| crystal | symmetry | system | functional | remark | result |
|---|---|---|---|---|---|
| uranium technetium carbide (UTcC₂) | Pnma | (100)-oriented surface, top layer UTc, then C | DFT-r2SCAN | - | isotropic surface stress f (tensile positive) 0.4 N/m |
| dysprosium cobalt carbide (DyCoC) | P4₂/mmc | (001)-oriented surface, top layer Dy, then CoC | DFT-r2SCAN | - | WF 3.31 eV |
| monoclinic HfO₂ | P2₁/c | (101̄)-oriented surface, top layer O, then Hf | DFT-r2SCAN | - | Δz of surface O (positive away from the slab center) 0.11 angstrom |
| Ag2InGaTe2Se2 | C2 | Se vacancy | DD-RSH-CAM | - | (2+/0) transition level above the valence band 0.51 eV; (2+/0) transition level below the conduction band 0.96 eV |
| C16 Zr2Ni | I4/mcm | (211) surface, ending in Ni over Zr | DFT-r2SCAN | - | γ_surf 1.86 J/m2 |
| half-Heusler CoTiAs | F4̄3m | (100)-oriented surface, top layer a half layer of Co, then TiAs | DFT-r2SCAN | - | γ_surf 2.40 J/m2 |
| Mg4Pt3Au | P4/mmm | (101) surface, ending in half a plane of Pt over Mg and Pt | DFT-r2SCAN | - | isotropic surface stress f (tensile positive) 1.3 N/m |
| ruthenium phosphide (RuP₃) | P1̄ | phosphorus vacancy, 2i Wyckoff site with reduced coordinates (0.16, 0.78, 0.34) | r2SCAN with HSE06 band edges | further charges may be stable | number of unpaired spins in charge state +1 0.00; number of unpaired spins in charge state 0 1; number of unpaired spins in charge state -1 2 |
| silver magnesium gallium fluoride (AgMgGaF₆) | P3̄1c | silicon replacing gallium | r2SCAN with HSE06 band edges | - | (1+/0) donor level above the valence band 4.32 eV; (1+/0) donor level below the conduction band 0.24 eV |
| AgNbO₇Se₂ | Cmcm | (310)-oriented surface, top layer OSe (out of O₂Se), then 2 O, a half layer of Ag, Se, 2 O, O (out of O₂Se) and Nb₂O₂ | r2SCAN+rVV10 | - | Δz of surface Se (positive away from the slab center) 0.06 angstrom; Δz of surface O (positive away from the slab center) 0.67 angstrom |
| AuPS₄ | P1̄ | chlorine replacing sulfur, 2i Wyckoff site with reduced coordinates (0.33, 0.97, 0.83) | r2SCAN+rVV10 with HSE06 band edges | - | zero-phonon line (ZPL) for electron capture at q = +1 1.28 eV; relaxation energy E_rel (electron capture, initial charge +1) 0.60 eV; avg. phonon energy (e⁻ capture at q = +1) 28 meV; classical NMP barrier (e⁻ capture, initial charge state +1) 0.20 eV; free-to-bound emission peak (radiative electron capture, initial q = +1) 0.69 eV; emission FWHM at room temperature for electron capture in charge state +1 0.43 eV |
| copper mercury indium sulfide (CuHg₂InS₄) | Pmn2₁ | Cu/Hg site exchange, charge: 0 | DFT-r2SCAN | - | close anti-site pair energy 0.18 eV |
| strontium nickel fluoride (SrNi₂F₆) | P3̄1m | (112̄0)-oriented surface, top layer 2 F, then F | r2SCAN+U | - | γ_surf 0.75 J/m2 |
| barium zinc fluoride (Ba₂ZnF₆) | I4/mmm | barium vacancy | r2SCAN with HSE06 band edges | further charges may be stable | number of unpaired spins in charge state -1 1; number of unpaired spins in charge state -2 0.00 |
| AcSF | P4/nmm | Ce on Ac's site | r2SCAN with HSE06 band edges | - | (1+/0) donor level above the valence band 0.91 eV; (1+/0) donor level below the conduction band 2.01 eV |
| strontium molybdenum fluoride (SrMoF₆) | R3̄ | (0001)-oriented surface, top layer Sr, then 3 F, from the bulk band edges | r2SCAN+U | - | VBM depth below vacuum 6.02 eV |
| magnesium zirconium nitride (MgZr₆N) | P1̄ | (031)-oriented surface, top layer 3 Zr, then MgN | DFT-r2SCAN | - | isotropic surface stress f (tensile positive) 1.6 N/m |
| barium niobium oxide (Ba₄Nb₂O₉) | P6₃/m | thulium replacing barium, defect at 4f (1/3, 2/3, 0.14), optimal synthesis conditions for its formation | r2SCAN with HSE06 band edges | - | ΔE_f(q = +1) with the Fermi energy at the VBM -2.23 eV; ΔE_f(q = 0) with the Fermi energy at the VBM 1.77 eV; ΔE_f(q = -1) with the Fermi energy at the VBM 6.40 eV |
| zinc beryllium telluride (ZnBe₃Te₄) | P4̄3m | zinc vacancy | r2SCAN with HSE06 band edges | further charges may be stable | (1-/2-) double acceptor level above the valence band 0.90 eV; (1-/2-) double acceptor level below the conduction band 1.81 eV |
| La₃Pt₄ intermetallic | R3̄ | (101̄1)-oriented surface, top layer La, then Pt and Pt | DFT-r2SCAN | - | WF 2.84 eV |
| BaCo₂P₂O₈ | R3̄ | (011̄5)-oriented surface, top layer O, then O | r2SCAN+U | - | γ_surf 0.72 J/m2 |
| arsenopyrite-type RhP₂ | - | phosphorus vacancy, Wyckoff position 4e (0.34, 0.62, 0.13), at the chemical potential limit most favorable to the defect | r2SCAN with HSE06 band edges | further charges may be stable | formation energy ΔE_f with the Fermi level at the center of the bandgap 2.50 eV |
| bismuth tantalum oxide (Bi₇Ta₃O₁₈) | P1 | neutral oxygen vacancy, Wyckoff position 1a at (0.74, 0.53, 0.06), O-rich limit | DFT-r2SCAN | - | unrelaxed formation energy E_f 3.45 eV; Δμ_tot 0.0 Bohr magnetons |
| Au₄Al intermetallic | P2₁3 | neutral gold vacancy, Wyckoff position 12b (0.03, 0.86, 0.7), in the Au-rich limit | DFT-r2SCAN | - | defect formation energy 0.39 eV |